Relaxed structures from a DFT study of Nb on Al's site at the 1/2⟨110⟩ edge dislocation in Al (Fm-3m)

They can include metastable forms and reference structures, such as a clean host or a free molecule. Learned potentials proposed many of the starting structures, and made any amorphous part.

The defect in the dipole's cell (Al743Nb), relaxed in PBEsol with the first 502 atoms held:
744
Lattice="44.2214 0 0 0.0733 27.8419 2.4589 0 0 9.8355" pbc="T T T"
Al 5.705 1.381 0.748
Al 17.616 1.38 0.744
Al 8.663 1.494 0.717
Al 11.652 1.538 0.703
Al 14.649 1.497 0.713
Al 29.39 0.795 0.841
Al 26.454 0.918 0.82
Al 23.516 1.069 0.798
Al 2.763 1.239 0.775
Al 20.571 1.227 0.774
Al 29.549 7.71 0.784
Al 32.38 7.662 0.786
Al 35.214 7.672 0.785
Al 38.047 7.735 0.78
Al 26.724 7.805 0.781
Al 40.875 7.838 0.775
Al 23.913 7.932 0.781
Al 43.688 7.966 0.775
Al 2.254 8.104 0.787
Al 21.132 8.079 0.795
Al 18.395 8.247 0.841
Al 4.997 8.258 0.827
Al 7.69 8.405 0.917
Al 15.707 8.394 0.939
Al 10.361 8.413 1.019
Al 13.035 8.398 1.031
Al 7.086 3.719 1.524
Al 16.238 3.718 1.517
Al 10.112 3.793 1.476
Al 13.195 3.79 1.47
Al 33.798 3.027 1.644
Al 27.994 3.139 1.628
Al 30.898 3.052 1.641
Al 36.697 3.073 1.636
Al 39.597 3.172 1.621
Al 25.085 3.265 1.61
Al 42.499 3.298 1.605
Al 1.188 3.435 1.587
Al 22.164 3.411 1.589
Al 4.118 3.578 1.564
Al 19.221 3.568 1.561
Al 30.992 10.008 1.591
Al 28.193 10.083 1.593
Al 25.406 10.202 1.598
Al 0.751 10.38 1.605
Al 22.637 10.352 1.61
Al 3.505 10.539 1.625
Al 19.889 10.521 1.634
Al 25.61 17.272 1.602
Al 22.864 17.443 1.628
Al 20.097 17.596 1.641
Al 6.101 17.719 1.649
Al 17.312 17.719 1.646
Al 8.904 17.8 1.65
Al 11.71 17.828 1.65
Al 14.514 17.8 1.649
Al 6.241 10.697 1.658
Al 17.155 10.689 1.668
Al 8.977 10.79 1.696
Al 11.7 10.8 1.716
Al 14.421 10.78 1.704
Al 11.655 6.036 2.095
Al 8.524 6.027 2.199
Al 14.783 6.018 2.173
Al 5.454 5.922 2.335
Al 17.883 5.912 2.322
Al 32.364 5.342 2.441
Al 29.497 5.393 2.436
Al 35.23 5.352 2.439
Al 38.097 5.42 2.431
Al 26.625 5.492 2.425
Al 40.967 5.527 2.42
Al 23.745 5.62 2.411
Al 43.842 5.652 2.407
Al 2.512 5.784 2.388
Al 20.845 5.761 2.386
Al 26.855 12.482 2.41
Al 24.095 12.63 2.425
Al 21.346 12.799 2.448
Al 24.37 19.717 2.442
Al 22.008 26.727 2.445
Al 4.394 26.88 2.424
Al 19.069 26.879 2.423
Al 7.321 27.003 2.404
Al 16.133 27.007 2.401
Al 4.802 12.976 2.467
Al 18.598 12.964 2.473
Al 7.563 13.094 2.491
Al 10.326 13.146 2.512
Al 13.083 13.143 2.515
Al 15.841 13.085 2.497
Al 21.592 19.866 2.459
Al 18.784 19.995 2.46
Al 7.463 20.091 2.46
Al 10.297 20.148 2.455
Al 13.13 20.15 2.454
Al 15.961 20.096 2.456
Al 27.911 26.417 2.5
Al 24.955 26.569 2.469
Al 22.045 1.147 3.245
Al 1.297 1.166 3.244
Al 4.233 1.311 3.221
Al 19.095 1.305 3.219
Al 7.181 1.444 3.191
Al 16.135 1.446 3.186
Al 10.153 1.526 3.166
Al 13.155 1.528 3.164
Al 30.964 7.679 3.245
Al 33.797 7.66 3.245
Al 36.631 7.697 3.241
Al 28.135 7.753 3.241
Al 39.463 7.782 3.236
Al 25.316 7.866 3.239
Al 42.284 7.9 3.233
Al 0.865 8.034 3.237
Al 22.517 8.003 3.244
Al 25.527 14.91 3.235
Al 30.859 0.752 3.307
Al 27.922 0.852 3.29
Al 24.986 0.992 3.268
Al 3.632 8.179 3.261
Al 19.757 8.16 3.271
Al 6.349 8.34 3.325
Al 17.047 8.333 3.343
Al 22.78 15.08 3.26
Al 20.027 15.244 3.281
Al 6.145 15.385 3.292
Al 17.263 15.379 3.293
Al 8.927 15.467 3.3
Al 11.709 15.494 3.305
Al 14.488 15.464 3.302
Al 26.151 21.96 3.344
Al 23.22 22.108 3.301
Al 20.329 22.245 3.282
Al 5.983 22.359 3.272
Al 8.851 22.444 3.263
Al 14.583 22.448 3.261
Al 17.453 22.364 3.269
Al 11.717 22.477 3.258
Al 9.027 8.428 3.433
Al 11.697 8.394 3.499
Al 14.37 8.41 3.452
Al 11.652 3.796 3.923
Al 2.65 3.506 4.036
Al 20.697 3.488 4.035
Al 17.735 3.647 4
Al 5.596 3.651 4.005
Al 8.59 3.769 3.958
Al 14.726 3.768 3.95
Al 32.348 3.03 4.102
Al 35.247 3.042 4.1
Al 29.447 3.089 4.094
Al 38.147 3.118 4.088
Al 26.541 3.199 4.078
Al 41.047 3.233 4.072
Al 23.627 3.337 4.059
Al 43.952 3.366 4.055
Al 29.592 10.04 4.051
Al 26.798 10.138 4.054
Al 24.019 10.274 4.062
Al 21.261 10.434 4.079
Al 2.13 10.458 4.072
Al 4.874 10.62 4.099
Al 18.521 10.609 4.109
Al 15.787 10.747 4.146
Al 7.609 10.757 4.136
Al 24.239 17.359 4.075
Al 21.483 17.522 4.095
Al 18.706 17.662 4.103
Al 7.502 17.765 4.108
Al 10.307 17.821 4.109
Al 13.113 17.821 4.108
Al 15.914 17.766 4.107
Al 24.828 24.307 4.126
Al 21.895 24.46 4.102
Al 4.472 24.598 4.084
Al 18.979 24.6 4.082
Al 7.372 24.71 4.068
Al 16.072 24.715 4.065
Al 10.271 24.779 4.057
Al 13.17 24.782 4.056
Al 10.341 10.801 4.169
Al 13.059 10.794 4.173
Al 10.096 6.039 4.586
Al 13.213 6.032 4.57
Al 6.968 5.985 4.738
Al 16.353 5.978 4.715
Al 19.376 5.836 4.822
Al 3.973 5.853 4.828
Al 11.724 27.094 4.846
Al 33.797 5.339 4.899
Al 28.062 5.438 4.89
Al 30.931 5.361 4.898
Al 36.663 5.38 4.894
Al 39.532 5.47 4.885
Al 25.187 5.554 4.878
Al 42.403 5.588 4.873
Al 1.063 5.718 4.858
Al 22.299 5.689 4.859
Al 28.239 12.423 4.863
Al 25.473 12.552 4.875
Al 22.72 12.714 4.894
Al 3.424 12.899 4.914
Al 19.973 12.884 4.919
Al 6.181 13.042 4.938
Al 17.221 13.032 4.944
Al 25.742 19.634 4.881
Al 22.986 19.793 4.912
Al 20.191 19.933 4.919
Al 6.047 20.046 4.921
Al 17.374 20.05 4.917
Al 8.88 20.126 4.916
Al 14.546 20.129 4.914
Al 11.713 20.156 4.913
Al 26.432 26.49 4.943
Al 23.481 26.648 4.915
Al 2.931 26.811 4.892
Al 20.538 26.804 4.893
Al 5.857 26.946 4.872
Al 17.601 26.947 4.871
Al 8.787 27.05 4.854
Al 14.664 27.054 4.852
Al 8.945 13.128 4.961
Al 14.462 13.121 4.967
Al 11.705 13.151 4.976
Al 8.663 1.494 5.635
Al 11.652 1.538 5.621
Al 14.649 1.497 5.631
Al 26.454 0.919 5.738
Al 23.516 1.069 5.716
Al 2.763 1.239 5.692
Al 20.571 1.227 5.692
Al 5.705 1.381 5.666
Al 17.616 1.38 5.662
Al 29.549 7.71 5.702
Al 32.38 7.662 5.704
Al 35.214 7.672 5.702
Al 38.047 7.735 5.698
Al 26.724 7.805 5.698
Al 40.875 7.838 5.693
Al 23.913 7.932 5.698
Al 43.688 7.966 5.693
Al 2.254 8.104 5.704
Al 21.132 8.079 5.712
Al 4.997 8.258 5.745
Al 26.903 14.833 5.681
Al 24.154 14.994 5.707
Al 21.405 15.164 5.73
Al 4.758 15.325 5.746
Al 18.647 15.317 5.747
Al 21.772 22.178 5.749
Al 18.89 22.308 5.734
Al 7.418 22.407 5.726
Al 16.018 22.412 5.723
Al 10.284 22.468 5.719
Al 13.15 22.47 5.718
Al 29.39 0.795 5.759
Al 18.395 8.247 5.759
Al 7.69 8.405 5.835
Al 7.536 15.433 5.756
Al 15.876 15.428 5.757
Al 10.318 15.488 5.762
Al 13.099 15.486 5.763
Al 24.678 22.036 5.776
Al 10.361 8.413 5.937
Al 13.035 8.397 5.948
Al 15.707 8.394 5.856
Al 7.086 3.719 6.442
Al 16.238 3.718 6.435
Al 10.112 3.792 6.393
Al 13.195 3.789 6.388
Al 27.994 3.139 6.546
Al 39.597 3.172 6.539
Al 25.085 3.265 6.528
Al 42.499 3.298 6.522
Al 1.188 3.435 6.505
Al 22.164 3.411 6.507
Al 4.118 3.578 6.481
Al 19.221 3.568 6.479
Al 30.992 10.008 6.509
Al 28.193 10.083 6.511
Al 25.406 10.202 6.516
Al 0.751 10.38 6.522
Al 22.637 10.352 6.528
Al 3.505 10.539 6.543
Al 25.61 17.272 6.52
Al 22.864 17.443 6.545
Al 20.435 24.532 6.55
Al 5.922 24.658 6.534
Al 17.525 24.662 6.532
Al 8.822 24.752 6.52
Al 11.72 24.79 6.514
Al 14.621 24.756 6.518
Al 33.798 3.027 6.561
Al 30.898 3.052 6.558
Al 36.697 3.073 6.554
Al 19.889 10.521 6.552
Al 6.241 10.697 6.576
Al 17.155 10.689 6.586
Al 8.977 10.79 6.614
Al 11.7 10.8 6.634
Al 14.421 10.78 6.622
Al 20.097 17.596 6.559
Al 6.101 17.719 6.567
Al 17.312 17.719 6.564
Al 8.904 17.8 6.567
Al 11.71 17.828 6.567
Al 14.514 17.8 6.566
Al 26.307 24.227 6.601
Al 23.359 24.385 6.572
Al 11.655 6.036 7.013
Al 8.525 6.027 7.116
Al 14.782 6.018 7.09
Al 17.883 5.912 7.24
Al 38.097 5.42 7.349
Al 26.625 5.492 7.343
Al 40.967 5.527 7.338
Al 23.745 5.62 7.328
Al 43.842 5.652 7.325
Al 2.512 5.784 7.306
Al 20.845 5.761 7.304
Al 5.454 5.922 7.253
Al 26.855 12.481 7.327
Al 24.095 12.63 7.343
Al 4.394 26.88 7.342
Al 19.069 26.879 7.341
Al 7.321 27.003 7.321
Al 16.133 27.007 7.319
Al 10.255 27.081 7.307
Al 13.195 27.084 7.307
Al 32.364 5.342 7.358
Al 29.497 5.393 7.354
Al 35.23 5.352 7.356
Al 21.346 12.799 7.365
Al 4.802 12.976 7.385
Al 18.598 12.964 7.391
Al 7.563 13.094 7.408
Al 10.326 13.146 7.43
Al 13.083 13.143 7.433
Al 15.841 13.085 7.415
Al 24.37 19.717 7.36
Al 21.592 19.866 7.376
Al 18.784 19.995 7.377
Al 7.463 20.091 7.377
Al 10.297 20.148 7.373
Al 13.13 20.15 7.372
Al 15.961 20.096 7.374
Al 27.911 26.417 7.418
Al 24.955 26.569 7.387
Al 22.008 26.727 7.363
Al 4.233 1.311 8.139
Al 19.095 1.305 8.136
Al 7.181 1.444 8.108
Al 16.135 1.446 8.104
Al 10.153 1.526 8.083
Al 13.154 1.528 8.081
Al 30.859 0.752 8.224
Al 27.922 0.852 8.207
Al 24.986 0.992 8.185
Al 22.045 1.147 8.163
Al 1.297 1.166 8.161
Al 30.964 7.68 8.162
Al 33.797 7.66 8.162
Al 36.631 7.697 8.159
Al 28.135 7.753 8.158
Al 39.463 7.782 8.153
Al 25.316 7.866 8.156
Al 42.284 7.9 8.15
Al 0.865 8.034 8.155
Al 22.518 8.003 8.161
Al 3.632 8.179 8.178
Al 19.757 8.159 8.188
Al 6.349 8.34 8.242
Al 25.527 14.91 8.153
Al 22.78 15.08 8.178
Al 20.027 15.244 8.198
Al 6.145 15.385 8.21
Al 17.263 15.379 8.211
Al 8.927 15.467 8.218
Al 11.709 15.494 8.223
Al 14.488 15.464 8.22
Al 23.22 22.108 8.219
Al 20.329 22.245 8.2
Al 5.983 22.359 8.19
Al 8.851 22.444 8.18
Al 14.583 22.448 8.178
Al 17.453 22.364 8.187
Al 11.717 22.477 8.176
Al 17.047 8.334 8.26
Al 26.151 21.96 8.262
Al 9.026 8.428 8.35
Al 11.697 8.394 8.416
Al 14.37 8.41 8.369
Al 11.652 3.796 8.841
Al 17.735 3.647 8.917
Al 5.597 3.651 8.922
Al 8.59 3.769 8.875
Al 14.726 3.768 8.867
Al 32.348 3.03 9.02
Al 35.247 3.042 9.017
Al 29.447 3.089 9.011
Al 38.147 3.118 9.005
Al 26.541 3.199 8.996
Al 41.047 3.233 8.989
Al 23.627 3.337 8.976
Al 43.952 3.366 8.972
Al 2.649 3.506 8.953
Al 20.697 3.488 8.953
Al 29.592 10.04 8.968
Al 26.798 10.138 8.971
Al 24.019 10.274 8.979
Al 21.261 10.434 8.996
Al 2.13 10.458 8.99
Al 4.874 10.62 9.017
Al 18.522 10.609 9.026
Al 24.239 17.359 8.993
Al 21.483 17.522 9.012
Al 18.706 17.662 9.021
Al 7.502 17.765 9.025
Al 10.307 17.821 9.026
Al 13.113 17.821 9.025
Al 15.914 17.766 9.024
Al 24.828 24.307 9.044
Al 21.895 24.46 9.019
Al 4.472 24.598 9.001
Al 18.979 24.6 8.999
Al 7.372 24.71 8.985
Al 16.072 24.715 8.983
Al 10.271 24.779 8.975
Al 13.17 24.782 8.974
Al 15.787 10.747 9.063
Al 7.609 10.757 9.053
Al 10.341 10.801 9.086
Al 13.059 10.794 9.09
Al 10.095 6.039 9.503
Al 13.213 6.032 9.488
Al 16.352 5.978 9.631
Al 19.376 5.836 9.739
Al 3.973 5.853 9.745
Al 6.968 5.985 9.654
Al 33.797 5.339 9.816
Al 28.062 5.438 9.807
Al 30.931 5.361 9.815
Al 36.663 5.38 9.811
Al 39.532 5.47 9.802
Al 25.187 5.554 9.795
Al 42.403 5.588 9.79
Al 1.063 5.718 9.775
Al 22.299 5.689 9.777
Al 28.239 12.423 9.78
Al 25.473 12.552 9.792
Al 22.72 12.714 9.812
Al 3.424 12.899 9.832
Al 19.973 12.884 9.837
Al 25.742 19.634 9.798
Al 22.986 19.793 9.829
Al 20.191 19.933 9.836
Al 6.047 20.046 9.838
Al 17.374 20.05 9.834
Al 8.88 20.126 9.833
Al 14.546 20.129 9.831
Al 11.713 20.156 9.83
Al 23.481 26.648 9.833
Al 2.931 26.811 9.81
Al 20.538 26.804 9.81
Al 5.857 26.946 9.79
Al 17.601 26.948 9.788
Al 8.787 27.05 9.771
Al 11.724 27.094 9.764
Al 14.664 27.054 9.77
Al 6.181 13.042 9.855
Al 17.221 13.032 9.861
Al 8.945 13.128 9.878
Al 14.462 13.122 9.884
Al 11.705 13.151 9.893
Al 26.432 26.49 9.86
Al 26.903 14.833 10.599
Al 24.154 14.994 10.624
Al 21.405 15.164 10.648
Al 7.418 22.407 10.643
Al 16.018 22.412 10.64
Al 10.284 22.468 10.636
Al 13.15 22.47 10.635
Al 4.758 15.325 10.664
Al 18.647 15.317 10.664
Al 7.536 15.433 10.673
Al 15.876 15.428 10.674
Al 10.318 15.488 10.68
Al 13.099 15.486 10.681
Al 24.677 22.036 10.693
Al 21.772 22.178 10.667
Al 18.89 22.308 10.651
Al 17.525 24.662 11.449
Al 8.822 24.751 11.437
Al 11.72 24.79 11.431
Al 14.621 24.756 11.435
Al 26.307 24.227 11.519
Al 23.359 24.385 11.489
Al 20.435 24.532 11.468
Al 5.922 24.658 11.452
Al 10.255 27.081 12.225
Al 13.195 27.084 12.224
Al 35.274 0.739 0.846
Al 38.202 0.823 0.829
Al 41.132 0.958 0.81
Al 44.058 1.098 0.795
Al 32.333 0.719 0.851
Al 31.069 17.03 1.544
Al 33.783 16.985 1.542
Al 33.8 9.99 1.591
Al 36.607 10.025 1.594
Al 39.403 10.114 1.595
Al 42.195 10.24 1.596
Al 28.336 17.107 1.569
Al 36.518 17.081 1.557
Al 39.238 17.206 1.588
Al 41.98 17.304 1.63
Al 0.522 17.458 1.64
Al 3.306 17.597 1.646
Al 32.431 19.421 2.218
Al 35.068 19.334 2.261
Al 29.766 19.411 2.285
Al 32.405 12.319 2.396
Al 35.192 12.335 2.401
Al 29.626 12.373 2.4
Al 37.968 12.43 2.406
Al 40.738 12.521 2.417
Al 43.508 12.659 2.428
Al 2.046 12.82 2.445
Al 27.094 19.545 2.391
Nb 37.743 19.509 2.354
Al 40.477 19.587 2.436
Al 1.473 26.74 2.442
Al 43.241 19.733 2.455
Al 1.817 19.866 2.465
Al 4.635 19.991 2.463
Al 30.885 26.306 2.534
Al 33.903 26.264 2.533
Al 36.873 26.32 2.515
Al 39.836 26.456 2.484
Al 42.77 26.6 2.459
Al 33.783 14.645 3.195
Al 31.03 14.675 3.195
Al 36.554 14.736 3.209
Al 28.277 14.766 3.211
Al 39.314 14.84 3.23
Al 33.8 0.72 3.308
Al 36.738 0.78 3.296
Al 39.667 0.892 3.277
Al 42.595 1.026 3.262
Al 42.08 14.936 3.254
Al 0.61 15.097 3.269
Al 3.371 15.255 3.282
Al 41.587 21.989 3.306
Al 0.244 22.112 3.291
Al 3.119 22.241 3.28
Al 35.704 21.703 3.439
Al 38.625 21.882 3.41
Al 29.214 21.823 3.475
Al 32.347 21.776 3.625
Al 32.395 9.988 4.05
Al 32.408 16.991 4.002
Al 35.119 16.985 4.012
Al 29.697 17.053 4.013
Al 37.874 17.146 3.996
Al 26.969 17.183 4.046
Al 35.202 9.997 4.051
Al 38.006 10.063 4.05
Al 40.804 10.169 4.054
Al 43.586 10.307 4.057
Al 40.64 17.209 4.078
Al 43.376 17.372 4.098
Al 1.914 17.531 4.102
Al 4.702 17.664 4.107
Al 39.961 24.194 4.138
Al 42.884 24.332 4.114
Al 1.574 24.465 4.099
Al 30.819 24.038 4.223
Al 33.95 23.975 4.211
Al 27.801 24.147 4.163
Al 36.969 24.053 4.207
Al 31.1 19.405 4.695
Al 33.761 19.375 4.684
Al 36.425 19.381 4.774
Al 28.433 19.46 4.805
Al 39.122 19.532 4.827
Al 31.013 12.338 4.859
Al 33.795 12.314 4.859
Al 36.58 12.355 4.857
Al 39.357 12.449 4.864
Al 42.127 12.584 4.881
Al 0.668 12.738 4.896
Al 41.853 19.647 4.901
Al 0.411 19.802 4.918
Al 3.222 19.93 4.925
Al 41.304 26.532 4.93
Al 44.234 26.671 4.908
Al 32.404 26.261 4.987
Al 35.382 26.293 4.985
Al 29.401 26.352 4.98
Al 38.357 26.39 4.954
Al 38.204 0.831 5.745
Al 41.133 0.957 5.727
Al 44.06 1.098 5.711
Al 29.651 14.713 5.663
Al 32.404 14.654 5.655
Al 35.165 14.656 5.661
Al 37.936 14.729 5.667
Al 40.7 14.859 5.701
Al 43.457 15.016 5.724
Al 1.993 15.178 5.735
Al 1.678 22.177 5.743
Al 4.55 22.302 5.736
Al 32.331 0.723 5.772
Al 35.27 0.74 5.764
Al 40.094 21.921 5.809
Al 43.011 22.044 5.757
Al 27.657 21.887 5.853
Al 30.778 21.787 6.026
Al 33.968 21.758 6.01
Al 37.031 21.82 5.973
Al 36.509 17.022 6.435
Al 33.8 9.985 6.51
Al 36.606 10.027 6.511
Al 39.406 10.113 6.512
Al 42.197 10.234 6.513
Al 31.065 17.025 6.464
Al 33.776 16.996 6.463
Al 28.337 17.108 6.489
Al 39.247 17.152 6.465
Al 41.995 17.299 6.548
Al 3.026 24.533 6.549
Al 0.526 17.457 6.559
Al 3.306 17.598 6.563
Al 38.465 24.134 6.632
Al 41.426 24.267 6.576
Al 0.123 24.399 6.559
Al 32.382 24.003 6.685
Al 35.443 24.034 6.69
Al 29.303 24.078 6.656
Al 32.446 19.427 7.129
Al 29.776 19.41 7.21
Al 35.11 19.374 7.173
Al 32.405 12.319 7.318
Al 35.189 12.326 7.32
Al 29.625 12.374 7.32
Al 37.969 12.4 7.322
Al 40.742 12.509 7.336
Al 43.508 12.659 7.347
Al 37.786 19.434 7.28
Al 27.094 19.546 7.307
Al 40.492 19.587 7.347
Al 2.046 12.82 7.364
Al 43.24 19.734 7.376
Al 1.817 19.864 7.382
Al 4.633 19.99 7.382
Al 30.9 26.299 7.444
Al 36.875 26.344 7.429
Al 39.833 26.461 7.4
Al 42.776 26.604 7.375
Al 1.476 26.741 7.357
Al 33.888 26.274 7.456
Al 31.032 14.683 8.114
Al 33.791 14.656 8.112
Al 36.553 14.685 8.121
Al 28.276 14.766 8.13
Al 39.318 14.787 8.14
Al 33.803 0.72 8.228
Al 36.739 0.773 8.217
Al 39.665 0.89 8.196
Al 42.598 1.027 8.18
Al 42.072 14.943 8.172
Al 0.607 15.104 8.188
Al 3.372 15.256 8.199
Al 41.581 21.991 8.23
Al 0.248 22.117 8.205
Al 3.118 22.241 8.2
Al 38.645 21.869 8.291
Al 29.206 21.821 8.395
Al 32.374 21.778 8.514
Al 35.471 21.768 8.474
Al 32.436 17.018 8.916
Al 35.158 17.011 8.922
Al 29.709 17.057 8.935
Al 37.878 17.056 8.892
Al 32.396 9.989 8.968
Al 35.203 10.001 8.97
Al 38.007 10.062 8.97
Al 40.802 10.174 8.973
Al 43.586 10.307 8.976
Al 26.973 17.182 8.961
Al 40.599 17.226 8.983
Al 43.351 17.389 9.016
Al 1.907 17.531 9.022
Al 4.7 17.663 9.024
Al 42.895 24.336 9.027
Al 1.581 24.47 9.013
Al 30.838 24.03 9.133
Al 27.8 24.146 9.082
Al 36.978 24.065 9.094
Al 39.966 24.204 9.058
Al 33.913 24.012 9.16
Al 31.11 19.41 9.621
Al 33.772 19.414 9.59
Al 36.443 19.375 9.7
Al 28.435 19.458 9.718
Al 31.016 12.341 9.775
Al 33.799 12.321 9.776
Al 36.583 12.361 9.781
Al 39.353 12.458 9.791
Al 42.124 12.589 9.801
Al 0.666 12.741 9.813
Al 39.119 19.5 9.781
Al 41.849 19.68 9.825
Al 0.41 19.8 9.841
Al 3.221 19.93 9.841
Al 41.308 26.536 9.844
Al 44.237 26.673 9.824
Al 29.401 26.35 9.89
Al 32.39 26.275 9.92
Al 35.396 26.288 9.904
Al 38.355 26.392 9.871
Al 29.656 14.718 10.577
Al 32.413 14.66 10.564
Al 35.173 14.666 10.579
Al 37.935 14.781 10.599
Al 40.692 14.871 10.622
Al 43.447 15.023 10.635
Al 1.989 15.18 10.652
Al 40.084 21.906 10.731
Al 43.03 22.059 10.672
Al 1.68 22.178 10.663
Al 4.553 22.302 10.652
Al 37.13 21.814 10.769
Al 27.659 21.884 10.775
Al 30.793 21.791 10.933
Al 33.89 21.774 10.999
Al 38.483 24.135 11.529
Al 41.435 24.265 11.495
Al 0.126 24.403 11.48
Al 3.025 24.532 11.468
Al 32.364 24.019 11.628
Al 35.477 23.992 11.579
Al 29.304 24.079 11.566
